Calculated properties

Calculations on the (100) surface of orthorhombic GaAl₄AsSb₄ in Imm2, no. 44 (film 6.4 angstroms in thickness) with DFT-HSE06 yield a calculated lowest direct band-gap energy E_dir of 0.837 eV.
With DFT-HSE06, we obtain for the (010) surface of orthorhombic Pb₂SnSSe₂ in Imm2, no. 44 (film 12.0 angstroms in thickness) a calculated lowest direct band-gap energy E_dir of 1.535 eV.
With DFT-r2SCAN, we obtain for the (112̄0) surface of trigonal SrMgZn₂Ge₂ in P3̄m1, no. 164 (film 8.6 angstroms in thickness) (remark: doubtful: the gap is so narrow that the bands may be crossed or inverted) a calculated lowest direct band-gap energy E_dir of 0.314 eV.
With DFT-HSE06, we obtain for the (001) surface of orthorhombic InI₂ in Pnna, no. 52 (film 5.5 angstroms in thickness) a calculated lowest direct band-gap energy E_dir of 3.167 eV.
With HSE06@PBE, we obtain for monoclinic AgBi₂S₃Cl in P2₁/m, no. 11 a calculated lowest direct band-gap energy E_dir of 1.979 eV.
With rev-vdW-DF2, we obtain for orthorhombic Cd₂HgSSe₂ in Cmc2₁, no. 36 (remark: doubtful: the gap is so narrow that the bands may be crossed or inverted) a calculated lowest direct band-gap energy E_dir of 0.114 eV.
Calculations on the (11-20) surface of MgCd3Se3Te in P3m1 (4.4 Å film) with DFT-PBEsol yield a calculated lowest direct band-gap energy E_dir of 2.334 eV.
With HSE06+D3, we obtain for a 2D sheet of trigonal Mg₂Al₂S₂Se₃ in P3̄m1, no. 164 (2-layer stack) a calculated lowest direct band-gap energy E_dir of 2.498 eV.